First-principles data

| compound | symmetry | theory | result |
|---|---|---|---|
| Cl6 Co1 Hg1 K1 | C2, monoclinic | HSE06 | sizes of the largest moments within atomic spheres (Co) 2.92 μB; sizes of the largest moments within atomic spheres (Cl) 0.18 μB |
| Cl6 Re1 Tl1 | R-3, rhombohedral | r²SCAN+rVV10 | plasma frequency 1.10 eV; rms Fermi velocity 1.41 ×10⁵ m/s; resistivity times mean free path 60.7 ×10⁻¹⁶ Ω m²; lowest plasma frequency 0.99 eV; highest plasma frequency 1.28 eV; resistivity times mean free path along best axis 45.7 ×10⁻¹⁶ Ω m² |